Crystal  Symmetry  Method  Magnetic moment per atom [μB/atom]
Mn1 N2 Si1  I-42d, tetragonal  DFT (r2SCAN)  0.0